Relaxed structures from a DFT study of interstitial H near the interface of HfO2 on Ge(001)

They can include metastable forms and reference structures, such as a clean host or a free molecule. Learned potentials proposed many of the starting structures, and made any amorphous part.

A periodic cell (Ge88H5Hf37O86, charge -1), relaxed in r2SCAN:
216
Lattice="11.3521 0 0 0 11.3521 0 -0.0988 -0.4446 27.7928" pbc="T T T"
Ge 0.435 2.488 0.506
Ge 5.901 7.973 0.504
Ge 8.766 0.13 0.62
Ge 8.199 5.526 0.551
Ge 2.606 11.321 0.642
Ge 5.121 3.216 0.686
Ge 3.345 5.036 0.702
Ge 9.933 6.979 1.706
Ge 7.154 9.829 1.678
Ge 1.11 9.734 1.791
Ge 4.199 1.326 1.922
Ge 1.532 4.091 2.006
Ge 6.952 4.095 2.037
Ge 4.242 6.935 1.976
Ge 10.123 1.46 2.074
Ge 0.003 5.589 3.22
Ge 8.559 8.424 3.211
Ge 2.752 8.486 3.205
Ge 5.707 11.219 3.19
Ge 8.531 2.784 3.376
Ge 0.076 11.244 3.424
Ge 2.844 2.655 3.476
Ge 5.683 5.613 3.467
Ge 7.114 1.261 4.691
Ge 1.431 6.998 4.668
Ge 4.259 9.833 4.662
Ge 9.922 9.832 4.732
Ge 4.26 4.141 4.812
Ge 9.951 4.232 4.755
Ge 7.141 7.074 4.753
Ge 1.421 1.303 4.889
Ge 5.716 2.701 6.142
Ge 2.819 5.589 6.142
Ge 0.003 8.391 6.111
Ge 5.677 8.457 6.145
Ge -0.01 2.779 6.204
Ge 8.537 5.646 6.178
Ge 2.891 11.225 6.193
Ge 8.506 11.236 6.152
Ge 7.113 4.161 7.548
Ge 4.241 7.009 7.55
Ge 4.306 1.317 7.602
Ge 9.908 1.324 7.579
Ge 1.432 4.199 7.603
Ge 9.962 7.03 7.612
Ge 1.422 9.794 7.553
Ge 7.101 9.852 7.593
Ge 5.657 5.571 8.949
Ge -0.002 -0.124 8.956
Ge 5.707 -0.098 9.027
Ge 2.871 2.761 8.988
Ge 8.525 2.775 8.999
Ge 0.015 5.601 9.023
Ge 2.811 8.39 8.998
Ge 8.546 8.466 9.019
Ge 1.419 1.309 10.333
Ge 7.086 7.002 10.333
Ge 7.124 1.349 10.42
Ge 4.256 4.196 10.447
Ge 9.981 4.16 10.43
Ge 4.238 9.819 10.378
Ge 1.38 7.024 10.48
Ge 9.97 9.87 10.492
Ge 2.813 -0.095 11.753
Ge 0.045 2.669 11.817
Ge 5.695 2.747 11.829
Ge 8.547 5.656 11.75
Ge 5.64 8.369 11.757
Ge 8.591 0.017 11.881
Ge 2.754 5.56 11.877
Ge 0.015 8.452 11.981
Ge 7.298 4.08 13.137
Ge 7.062 9.899 13.066
Ge 4.17 1.353 13.172
Ge 4.202 6.966 13.235
Ge 1.335 4.131 13.306
Ge 1.491 9.92 13.345
Ge 10.053 1.337 13.421
Ge 9.908 6.986 13.359
Ge 5.905 5.626 14.296
Ge 5.518 -0.19 14.438
Ge 10.828 5.081 14.548
Ge 8.196 8.35 14.541
Ge 9.131 3.28 14.614
Ge 3.194 8.726 14.63
Ge 2.628 2.535 14.681
O 6.765 7.213 14.699
Ge 0.269 0.075 14.908
O 4.394 9.989 15.241
O 1.481 1.337 15.53
H 6.325 0.471 15.572
O 5.849 5.185 16.013
H 11.276 5.331 15.975
O 3.53 2.845 16.128
O 2.583 8.455 16.229
O 7.979 8.805 16.248
O 8.714 3.001 16.323
O 10.874 10.793 16.34
O 2.993 5.631 16.361
O 8.454 5.926 16.665
Hf 6.559 7.106 16.85
O 0.005 7.909 17.009
O 4.937 8.048 17.201
O 4.301 0.535 17.333
Hf 1.817 6.903 17.429
O 8.062 0.492 17.484
O 5.764 3.016 17.499
Hf 7.476 4.17 17.463
O 2.06 10.644 17.532
Hf 3.964 4.394 17.552
Hf 4 9.799 17.562
Hf 2.402 1.307 17.713
O 0.241 5.645 17.924
Hf 6.184 1.091 17.956
Hf 0.228 9.708 18.04
O 2.172 3.33 18.106
Hf 8.149 9.814 18.148
Hf 9.809 6.709 18.184
O 6.083 10.271 18.174
O 5.812 5.61 18.358
Hf 9.709 1.551 18.5
O 7.576 7.703 18.519
O 0.472 1.205 18.568
O 9.833 8.614 18.806
O 2.78 5.672 18.896
O 1.853 8.327 18.895
O 9.832 10.896 18.855
O 8.011 2.707 18.973
O 10.436 3.479 18.96
O 8.299 5.248 18.96
Hf 0.88 4.27 19.296
O 3.933 9.887 19.579
O 2.859 1.124 19.749
O 5.731 0.962 19.856
O 4.223 3.753 19.856
Hf 6.753 6.438 19.925
O 0.58 10.217 20.055
O 7.719 10.173 20.121
O 10.212 6.144 20.175
Hf 9.045 4.023 20.461
O 5.934 8.16 20.507
O 10.048 1.392 20.596
Hf 5.722 10.238 20.589
Hf 0.971 0.86 20.656
O 1.231 2.879 20.83
Hf 3.383 5.43 20.849
Hf 2.397 9.106 20.758
Hf 4.409 2.082 20.894
O 1.225 5.453 21.017
Hf 9.539 10.421 20.968
O 7.832 5.442 21.324
O 3.322 7.356 21.333
O 5.344 5.779 21.457
O 10.439 3.928 21.912
Hf 10.967 6.754 21.938
O 9.523 8.598 21.896
O 8.043 3.023 22.046
O 4.154 9.552 22.044
O 2.003 10.851 21.99
O 0.88 8.333 22.141
O 5.414 0.328 22.218
O 8.347 0.152 22.338
O 10.897 -0.099 22.353
Hf 5.14 7.761 22.401
O 3.201 1.754 22.476
O 5.326 3.158 22.48
O 3.032 4.396 22.535
Hf 1.009 3.903 22.639
Hf 9.665 1.871 22.737
O 6.73 9.232 22.709
Hf 6.754 4.51 22.75
Hf 3.635 -0.114 23.305
O 9.521 6.458 23.349
O 0.336 2.086 23.419
O 6.741 6.696 23.353
O 0.618 5.723 23.538
Hf 0.586 9.903 23.453
Hf 8.359 8.223 23.633
Hf 6.798 -0.16 23.74
Hf 3.862 3.204 23.981
O 4.594 7.504 24.329
O 2.417 9.889 24.317
O 9.537 3.425 24.426
O 10.305 9.103 24.43
O 9.192 1.016 24.579
O 4.997 10.434 24.618
O 6.628 1.661 24.713
O 1.884 3.709 24.675
O 7.359 4.535 24.71
O 4.86 4.735 24.796
O 3.12 1.406 24.92
O 7.948 9.9 24.894
O 0.262 -0.088 25.1
Hf 9.359 5.381 25.055
Hf 1.147 1.744 25.266
Hf 6.056 6.317 25.292
O 8.078 6.998 25.414
Hf 1.44 5.736 25.469
Hf 8.169 2.488 25.611
Hf 3.676 8.894 25.575
Hf 9.692 10.7 25.569
O 2.192 7.522 25.671
O 10.968 5.8 26.169
O 11.24 2.528 26.673
O 5.226 7.809 26.657
O 8.607 4.146 26.926
H 0.402 8.161 26.853
O 8.435 0.715 26.962
O 2.545 4.965 26.962
H 9.197 7.811 26.964
H 5.512 2.423 27.056
O 3.368 9.956 27.238
O 1.567 0.872 27.593
O 6.726 6.075 27.615
O 9.968 10.039 27.552
Ge 10.502 8.137 27.707

A periodic cell (Ge88H5Hf37O86, charge -1), relaxed in r2SCAN:
216
Lattice="11.3521 0 0 0 11.3521 0 -0.0988 -0.4446 27.7928" pbc="T T T"
Ge 0.276 2.37 0.519
Ge 8.207 5.526 0.513
Ge 5.894 7.95 0.517
Ge 2.656 0.053 0.63
Ge 9.065 10.788 0.626
Ge 5.123 3.245 0.665
Ge 3.274 4.994 0.692
Ge 10.953 9.033 0.718
Ge 9.891 7.025 1.711
Ge 7.133 9.75 1.768
Ge 4.229 1.369 1.941
Ge 10.001 1.236 2.031
Ge 1.437 4.032 1.951
Ge 6.972 4.097 2.033
Ge 4.238 6.873 1.958
Ge 1.39 9.889 2.085
Ge 11.316 5.577 3.181
Ge 5.702 11.209 3.208
Ge 8.531 2.713 3.329
Ge 8.487 8.341 3.296
Ge 2.865 8.399 3.321
Ge 2.792 2.653 3.46
Ge 5.676 5.582 3.474
Ge 0.058 11.291 3.552
Ge 7.104 1.255 4.699
Ge 9.935 4.193 4.721
Ge 1.394 6.958 4.675
Ge 4.299 9.828 4.728
Ge 4.233 4.119 4.803
Ge 7.107 7.012 4.824
Ge 9.901 9.783 4.753
Ge 1.442 1.319 4.958
Ge 5.694 2.684 6.144
Ge 2.804 5.57 6.144
Ge -0.009 8.364 6.131
Ge -0.019 2.79 6.224
Ge 8.53 5.586 6.193
Ge 5.687 8.435 6.204
Ge 2.897 11.21 6.235
Ge 8.499 11.221 6.157
Ge 4.312 1.303 7.628
Ge 9.902 1.314 7.581
Ge 7.097 4.13 7.562
Ge 1.428 4.195 7.624
Ge 4.218 6.993 7.565
Ge 9.952 6.993 7.619
Ge 1.411 9.774 7.566
Ge 7.113 9.842 7.622
Ge -0.008 -0.133 8.96
Ge 5.715 -0.11 9.049
Ge 2.868 2.751 8.999
Ge 8.515 2.754 9.007
Ge 0.013 5.591 9.042
Ge 5.649 5.558 8.953
Ge 2.8 8.377 9.012
Ge 8.555 8.448 9.03
Ge 1.414 1.299 10.335
Ge 7.081 6.991 10.333
Ge 7.128 1.338 10.438
Ge 9.974 4.145 10.432
Ge 4.234 9.808 10.382
Ge 4.253 4.189 10.454
Ge 1.375 7.018 10.495
Ge 9.972 9.859 10.5
Ge 8.545 5.647 11.747
Ge 2.811 -0.1 11.752
Ge 0.043 2.661 11.818
Ge 5.695 2.742 11.832
Ge 5.64 8.362 11.756
Ge 8.6 0.009 11.888
Ge 2.754 5.555 11.881
Ge 0.017 8.452 11.99
Ge 7.299 4.073 13.135
Ge 7.063 9.895 13.059
Ge 4.166 1.35 13.167
Ge 4.204 6.962 13.234
Ge 1.335 4.125 13.3
Ge 1.492 9.927 13.35
Ge 10.059 1.332 13.428
Ge 9.908 6.98 13.352
Ge 5.91 5.624 14.288
Ge 5.529 -0.181 14.426
Ge 10.83 5.078 14.54
Ge 8.201 8.348 14.524
Ge 9.134 3.28 14.61
Ge 3.202 8.732 14.614
Ge 2.636 2.543 14.676
O 6.77 7.213 14.682
Ge 0.283 0.091 14.919
O 4.401 10 15.224
O 1.49 1.357 15.54
H 6.333 0.485 15.558
O 5.863 5.187 16.005
H 11.279 5.327 15.967
O 3.574 2.884 16.085
O 2.595 8.464 16.212
O 7.986 8.812 16.227
O 8.722 3.01 16.32
O 3.014 5.645 16.336
O 10.876 10.811 16.348
O 8.467 5.937 16.643
Hf 6.567 7.118 16.834
O 0.03 7.906 16.97
O 4.942 8.054 17.176
O 4.306 0.564 17.332
Hf 1.831 6.908 17.403
O 8.088 0.517 17.487
O 5.773 3.026 17.503
Hf 7.479 4.176 17.452
Hf 3.982 4.41 17.525
Hf 4.021 9.815 17.532
O 2.072 10.657 17.501
Hf 2.409 1.307 17.744
O 0.252 5.648 17.899
Hf 6.193 1.098 17.962
Hf 0.247 9.709 18.018
O 2.205 3.338 18.084
Hf 9.818 6.711 18.148
Hf 8.162 9.834 18.121
O 6.099 10.291 18.09
O 5.805 5.62 18.34
Hf 9.724 1.567 18.509
O 7.573 7.721 18.504
O 0.475 1.243 18.574
O 9.84 8.627 18.727
O 8.292 5.269 18.937
O 2.79 5.672 18.881
O 1.871 8.334 18.856
O 9.839 10.913 18.893
O 8.022 2.725 18.978
O 10.438 3.501 18.96
Hf 0.897 4.271 19.267
O 3.959 9.908 19.545
O 2.864 1.137 19.774
O 5.725 0.965 19.858
O 4.239 3.763 19.905
Hf 6.736 6.463 19.901
O 0.663 10.261 19.995
O 10.211 6.143 20.144
O 7.698 10.2 20.087
Hf 9.043 4.066 20.446
O 5.888 8.168 20.46
O 10.071 1.416 20.624
Hf 5.726 10.256 20.61
Hf 0.958 0.879 20.696
Hf 2.41 9.142 20.699
O 1.236 2.907 20.814
Hf 3.371 5.442 20.845
Hf 4.407 2.086 20.929
O 1.217 5.456 20.995
Hf 9.494 10.477 20.973
O 7.821 5.487 21.296
O 3.313 7.378 21.294
O 5.329 5.792 21.464
O 9.462 8.59 21.785
O 10.419 3.969 21.928
Hf 10.962 6.744 21.909
O 8.022 3.074 22.028
O 0.874 8.32 22.029
O 4.134 9.596 22.013
O 1.998 10.868 21.989
O 5.377 0.397 22.226
O 10.892 -0.178 22.331
O 8.318 0.258 22.321
Hf 5.099 7.806 22.365
O 3.162 1.791 22.49
O 5.307 3.155 22.594
Hf 0.983 3.914 22.622
O 3.006 4.448 22.568
O 6.667 9.319 22.573
Hf 9.617 1.895 22.747
Hf 6.737 4.546 22.723
Hf 3.618 -0.088 23.314
O 0.341 2.039 23.329
O 9.48 6.427 23.302
O 6.719 6.808 23.306
Hf 0.636 9.838 23.39
O 0.622 5.759 23.514
Hf 8.323 8.207 23.471
Hf 6.757 -0.113 23.739
Hf 3.78 3.269 24.017
O 2.482 9.8 24.238
O 4.571 7.541 24.31
O 10.379 8.935 24.271
O 9.495 3.387 24.457
O 9.536 0.911 24.578
O 7.307 4.75 24.628
O 8.015 9.918 24.615
O 5.015 10.521 24.621
O 1.767 3.695 24.682
O 3.017 1.401 24.921
O 4.777 4.779 24.872
O 7.033 1.522 24.971
Hf 9.281 5.391 25.025
O 0.378 -0.263 25.119
Hf 1.036 1.663 25.209
Hf 6.033 6.359 25.258
O 8.085 7.124 25.428
Hf 1.367 5.736 25.472
Hf 9.753 10.451 25.469
Hf 3.619 8.848 25.598
O 2.158 7.514 25.73
Hf 8.657 2.196 25.863
O 10.901 5.75 26.137
H 8.481 8.289 26.428
O 10.993 2.328 26.654
O 5.217 7.826 26.673
O 8.595 4.101 26.91
O 8.979 9.058 26.87
O 8.939 0.288 27.047
O 2.473 4.932 26.957
H 5.492 2.392 27.051
H 0.15 8.315 27.149
O 3.316 9.987 27.216
O 1.492 0.858 27.602
O 6.741 6.08 27.59

A periodic cell (Ge88H5Hf37O86, charge -1), relaxed in r2SCAN:
216
Lattice="11.3521 0 0 0 11.3521 0 -0.0988 -0.4446 27.7928" pbc="T T T"
H 8.462 8.629 0.432
Ge 11.089 8.887 0.408
Ge 0.418 2.494 0.494
Ge 8.167 5.54 0.503
Ge 5.819 7.878 0.491
Ge 2.733 0.094 0.614
Ge 8.792 0.086 0.624
Ge 5.13 3.241 0.705
Ge 3.323 5.01 0.698
Ge 7.428 9.502 1.372
Ge 9.851 7.076 1.618
Ge 4.273 1.367 2.007
Ge 1.498 4.095 2
Ge 4.183 6.902 1.997
Ge 1.338 9.935 1.951
Ge 10.099 1.474 2.072
Ge 6.967 4.125 2.056
Ge 11.302 5.625 3.135
Ge 5.803 11.117 3.077
Ge 8.532 8.385 3.268
Ge 2.784 8.458 3.305
Ge 8.497 2.772 3.405
Ge 2.811 2.673 3.474
Ge 5.659 5.618 3.482
Ge 0.01 11.284 3.484
Ge 7.025 1.244 4.673
Ge 9.932 4.262 4.725
Ge 1.358 6.986 4.666
Ge 4.28 9.928 4.663
Ge 4.23 4.15 4.822
Ge 7.093 7.079 4.794
Ge 9.872 9.825 4.762
Ge 1.408 1.325 4.911
Ge 8.458 -0.081 6.149
Ge 2.784 5.605 6.139
Ge 11.323 8.4 6.132
Ge 5.694 2.715 6.151
Ge 11.308 2.805 6.197
Ge 8.507 5.644 6.185
Ge 5.629 8.489 6.155
Ge 2.858 11.231 6.216
Ge 4.28 1.332 7.608
Ge 9.877 1.342 7.575
Ge 1.407 4.209 7.604
Ge 7.081 4.171 7.562
Ge 4.204 7.028 7.551
Ge 9.928 7.032 7.62
Ge 1.388 9.808 7.57
Ge 7.078 9.865 7.597
Ge 5.683 -0.086 9.03
Ge 11.313 -0.108 8.959
Ge 2.845 2.772 8.993
Ge 8.496 2.786 9.006
Ge -0.011 5.607 9.027
Ge 5.627 5.591 8.95
Ge 2.781 8.402 9.007
Ge 8.517 8.476 9.025
Ge 1.392 1.319 10.333
Ge 7.057 7.013 10.339
Ge 7.1 1.357 10.426
Ge 4.231 4.209 10.448
Ge 9.956 4.167 10.436
Ge 4.216 9.829 10.38
Ge 1.355 7.031 10.484
Ge 9.941 9.883 10.497
Ge 2.788 -0.086 11.75
Ge 0.025 2.678 11.821
Ge 5.671 2.758 11.83
Ge 8.52 5.664 11.751
Ge 5.618 8.382 11.762
Ge 8.565 0.026 11.888
Ge 2.731 5.569 11.881
Ge -0.011 8.461 11.981
Ge 7.275 4.087 13.14
Ge 7.04 9.907 13.073
Ge 4.147 1.36 13.169
Ge 4.184 6.973 13.236
Ge 1.315 4.14 13.312
Ge 1.471 9.928 13.342
Ge 10.035 1.343 13.423
Ge 9.885 6.993 13.357
Ge 5.882 5.631 14.303
Ge 5.496 -0.18 14.436
Ge 10.804 5.09 14.548
Ge 8.177 8.355 14.542
Ge 9.112 3.286 14.613
Ge 3.176 8.732 14.622
Ge 2.612 2.541 14.68
O 6.751 7.213 14.707
Ge 0.253 0.082 14.909
O 4.379 9.991 15.239
O 1.468 1.342 15.531
H 6.306 0.483 15.568
O 5.829 5.187 16.02
H 11.252 5.345 15.974
O 3.531 2.84 16.119
O 2.575 8.452 16.224
O 8.704 2.999 16.322
O 2.985 5.624 16.348
O 7.976 8.802 16.253
O 10.867 10.793 16.343
O 8.446 5.919 16.669
Hf 6.557 7.102 16.858
O 0 7.905 17.011
O 4.93 8.042 17.204
O 4.303 0.528 17.329
Hf 1.817 6.896 17.422
O 8.066 0.486 17.485
O 5.764 3.01 17.496
Hf 7.476 4.165 17.471
Hf 3.969 4.394 17.54
O 2.059 10.642 17.523
Hf 3.993 9.793 17.555
Hf 2.405 1.305 17.711
Hf 6.186 1.084 17.949
O 0.242 5.641 17.921
Hf 0.23 9.705 18.037
O 2.18 3.327 18.099
Hf 9.81 6.707 18.187
Hf 8.154 9.811 18.152
O 6.086 10.264 18.178
O 5.82 5.606 18.365
Hf 9.713 1.545 18.505
O 7.584 7.697 18.523
O 0.477 1.203 18.568
O 9.838 8.611 18.817
O 2.793 5.671 18.884
O 1.864 8.325 18.884
O 9.838 10.891 18.859
O 8.014 2.702 18.975
O 10.439 3.473 18.96
O 8.304 5.243 18.967
Hf 0.885 4.263 19.288
O 3.937 9.887 19.57
O 2.867 1.121 19.743
O 5.736 0.959 19.849
O 4.233 3.751 19.851
Hf 6.765 6.429 19.933
O 0.59 10.212 20.047
O 7.726 10.174 20.126
O 10.217 6.142 20.172
Hf 9.05 4.017 20.465
O 5.95 8.156 20.508
O 10.057 1.387 20.6
Hf 5.725 10.233 20.574
Hf 0.979 0.853 20.656
Hf 2.409 9.096 20.746
O 1.238 2.873 20.821
Hf 3.393 5.429 20.839
Hf 4.418 2.081 20.884
O 1.238 5.447 21.001
Hf 9.55 10.402 20.971
O 7.84 5.433 21.336
O 3.338 7.353 21.325
O 5.356 5.773 21.468
O 10.45 3.939 21.907
Hf 10.973 6.744 21.935
O 9.532 8.582 21.903
O 4.175 9.545 22.033
O 2.02 10.84 21.977
O 8.057 3.013 22.05
O 0.892 8.321 22.12
O 5.434 0.317 22.215
O 10.914 -0.12 22.344
O 8.368 0.141 22.353
Hf 5.16 7.755 22.404
O 3.214 1.741 22.466
O 5.342 3.137 22.48
O 3.042 4.38 22.517
Hf 1.015 3.9 22.625
Hf 9.674 1.854 22.736
O 6.751 9.212 22.729
Hf 6.765 4.495 22.767
Hf 3.653 -0.127 23.293
O 0.355 2.068 23.392
O 9.542 6.445 23.365
O 6.766 6.693 23.371
Hf 0.608 9.882 23.437
O 0.657 5.732 23.517
Hf 6.809 -0.19 23.74
Hf 8.379 8.204 23.655
Hf 3.862 3.195 23.963
O 4.592 7.493 24.319
O 2.442 9.861 24.286
O 9.556 3.417 24.416
O 10.341 9.073 24.427
O 9.295 0.993 24.593
O 5.01 10.428 24.617
O 6.716 1.626 24.727
O 1.885 3.697 24.662
O 7.378 4.534 24.723
O 4.881 4.725 24.753
O 3.12 1.395 24.911
O 7.985 9.894 24.898
O 0.312 -0.125 25.099
Hf 9.367 5.383 25.075
Hf 1.146 1.732 25.244
Hf 6.067 6.296 25.294
Hf 1.457 5.728 25.451
O 8.112 6.999 25.465
Hf 8.253 2.449 25.623
Hf 3.671 8.874 25.568
Hf 9.743 10.656 25.573
O 2.179 7.528 25.684
O 11.003 5.741 26.154
O 5.178 7.766 26.649
O 11.201 2.48 26.653
O 8.637 4.119 26.938
O 2.589 4.956 26.935
H 0.285 8.059 26.88
O 8.519 0.654 26.956
H 5.509 2.43 27.077
O 3.366 9.975 27.221
O 1.574 0.895 27.583
O 6.619 5.965 27.562
O 10.025 9.943 27.565

A periodic cell (Ge88H5Hf37O86, net moment 1 μB), relaxed in r2SCAN:
216
Lattice="11.3521 0 0 0 11.3521 0 -0.0988 -0.4446 27.7928" pbc="T T T"
H 8.232 8.804 0.434
Ge 11.063 8.886 0.392
Ge 0.43 2.483 0.477
Ge 8.171 5.545 0.5
Ge 5.793 7.881 0.486
Ge 2.721 0.057 0.598
Ge 8.778 0.11 0.622
Ge 5.157 3.24 0.669
Ge 3.332 4.992 0.662
Ge 7.276 9.624 1.47
Ge 9.835 7.075 1.643
Ge 4.252 1.379 1.948
Ge 1.324 9.916 1.938
Ge 1.504 4.093 1.981
Ge 6.974 4.122 2.044
Ge 4.18 6.866 1.995
Ge 10.122 1.469 2.066
Ge 11.306 5.629 3.13
Ge 5.714 11.222 3.194
Ge 2.773 8.43 3.277
Ge 8.51 8.409 3.262
Ge 8.521 2.781 3.379
Ge 2.82 2.676 3.469
Ge 5.67 5.604 3.479
Ge 0.019 11.273 3.48
Ge 7.094 1.267 4.699
Ge 9.942 4.26 4.719
Ge 1.362 6.977 4.667
Ge 4.26 9.862 4.675
Ge 4.242 4.14 4.819
Ge 7.103 7.068 4.787
Ge 9.882 9.817 4.757
Ge 1.422 1.317 4.899
Ge 2.788 5.592 6.136
Ge 11.327 8.389 6.13
Ge 5.695 2.709 6.157
Ge 11.322 2.802 6.188
Ge 8.521 5.64 6.18
Ge 5.645 8.462 6.164
Ge 2.868 11.231 6.215
Ge 8.486 11.252 6.164
Ge 4.296 1.316 7.612
Ge 9.897 1.339 7.575
Ge 1.416 4.199 7.603
Ge 7.1 4.163 7.557
Ge 4.208 7.011 7.553
Ge 9.938 7.022 7.621
Ge 1.399 9.792 7.563
Ge 7.085 9.855 7.599
Ge 5.636 5.577 8.947
Ge -0.021 -0.114 8.955
Ge 5.695 -0.099 9.037
Ge 2.854 2.763 8.992
Ge 8.511 2.778 9.004
Ge -0.002 5.597 9.027
Ge 2.789 8.39 9.006
Ge 8.525 8.465 9.023
Ge 1.405 1.309 10.333
Ge 7.068 7.002 10.337
Ge 7.114 1.349 10.423
Ge 4.243 4.198 10.447
Ge 9.967 4.158 10.435
Ge 4.225 9.816 10.379
Ge 1.363 7.02 10.483
Ge 9.952 9.872 10.49
Ge 2.801 -0.096 11.748
Ge 0.034 2.671 11.818
Ge 5.685 2.749 11.828
Ge 8.53 5.655 11.751
Ge 5.625 8.368 11.76
Ge 8.578 0.017 11.884
Ge 2.74 5.559 11.877
Ge -0.002 8.453 11.977
Ge 7.285 4.079 13.139
Ge 7.05 9.897 13.065
Ge 4.158 1.353 13.164
Ge 4.19 6.963 13.235
Ge 1.323 4.132 13.306
Ge 1.48 9.92 13.336
Ge 10.045 1.336 13.419
Ge 9.893 6.985 13.355
Ge 5.891 5.625 14.297
Ge 5.505 -0.19 14.431
Ge 10.815 5.083 14.548
Ge 8.184 8.347 14.538
Ge 9.123 3.279 14.613
Ge 3.181 8.724 14.621
Ge 2.622 2.536 14.673
O 6.756 7.209 14.694
Ge 0.264 0.076 14.902
O 4.382 9.987 15.226
O 1.478 1.337 15.519
H 6.317 0.47 15.56
O 5.832 5.183 16.011
H 11.264 5.335 15.975
O 3.54 2.846 16.106
O 2.571 8.454 16.218
O 7.981 8.799 16.244
O 8.714 2.992 16.319
O 2.983 5.629 16.341
O 10.87 10.791 16.329
O 8.447 5.916 16.659
Hf 6.556 7.1 16.85
O -0.01 7.907 17.007
O 4.933 8.048 17.186
O 4.302 0.527 17.318
Hf 1.811 6.897 17.417
O 8.06 0.486 17.472
O 5.765 3.012 17.49
Hf 7.477 4.163 17.462
Hf 3.966 4.397 17.532
O 2.057 10.641 17.521
Hf 3.994 9.795 17.551
Hf 2.403 1.303 17.707
Hf 6.184 1.087 17.942
O 0.236 5.641 17.911
Hf 0.227 9.706 18.032
O 2.177 3.327 18.085
Hf 8.15 9.811 18.143
Hf 9.805 6.712 18.182
O 6.084 10.264 18.177
O 5.815 5.609 18.355
Hf 9.71 1.547 18.488
O 7.583 7.695 18.513
O 0.476 1.202 18.56
O 9.835 8.614 18.826
O 9.835 10.893 18.836
O 2.785 5.672 18.877
O 1.853 8.325 18.881
O 8.013 2.699 18.968
O 10.437 3.472 18.952
O 8.299 5.242 18.959
Hf 0.883 4.263 19.277
O 3.933 9.883 19.565
O 2.864 1.119 19.736
O 5.734 0.96 19.842
O 4.228 3.754 19.841
Hf 6.761 6.428 19.924
O 0.573 10.213 20.048
O 7.729 10.174 20.117
O 10.211 6.139 20.164
Hf 9.046 4.015 20.455
O 5.949 8.156 20.501
Hf 0.975 0.856 20.649
O 10.059 1.379 20.59
Hf 5.726 10.233 20.564
Hf 2.404 9.096 20.741
O 1.241 2.875 20.81
Hf 3.389 5.431 20.831
Hf 4.414 2.083 20.872
Hf 9.559 10.394 20.949
O 1.232 5.448 20.995
O 7.834 5.428 21.328
O 3.335 7.354 21.318
O 5.353 5.775 21.462
O 10.445 3.932 21.898
Hf 10.965 6.749 21.922
O 9.531 8.578 21.896
O 8.054 3.01 22.048
O 4.17 9.544 22.028
O 2.013 10.841 21.972
O 0.888 8.321 22.119
O 5.431 0.316 22.206
O 10.902 -0.126 22.343
O 8.364 0.136 22.34
Hf 5.158 7.755 22.393
O 3.213 1.744 22.459
O 5.337 3.14 22.467
O 3.037 4.387 22.513
Hf 1.009 3.902 22.61
Hf 9.67 1.844 22.718
O 6.748 9.212 22.721
Hf 6.762 4.492 22.758
Hf 3.65 -0.126 23.28
O 0.355 2.06 23.369
O 9.534 6.448 23.354
O 6.766 6.691 23.368
Hf 0.599 9.882 23.432
O 0.641 5.732 23.513
Hf 8.376 8.209 23.643
Hf 6.808 -0.183 23.724
Hf 3.86 3.196 23.949
O 4.593 7.489 24.315
O 2.432 9.873 24.288
O 9.571 3.42 24.415
O 10.329 9.076 24.425
O 9.267 0.997 24.583
O 1.877 3.7 24.65
O 5.003 10.426 24.608
O 6.695 1.635 24.715
O 7.389 4.524 24.72
O 4.894 4.721 24.742
O 3.112 1.399 24.904
O 7.973 9.895 24.892
O 0.295 -0.12 25.099
Hf 9.379 5.388 25.061
Hf 1.141 1.735 25.215
Hf 6.072 6.297 25.282
Hf 1.453 5.734 25.431
O 8.114 6.995 25.466
Hf 3.673 8.877 25.543
Hf 8.233 2.474 25.595
Hf 9.724 10.662 25.561
O 2.174 7.532 25.673
O 11.007 5.747 26.157
O 11.219 2.486 26.647
O 5.185 7.77 26.643
O 8.638 4.125 26.941
O 2.608 4.958 26.91
H 0.262 8.06 26.864
O 8.51 0.664 26.956
H 5.53 2.411 27.046
O 3.387 9.949 27.227
O 1.575 0.871 27.587
O 6.63 5.987 27.581
O 9.964 9.916 27.566
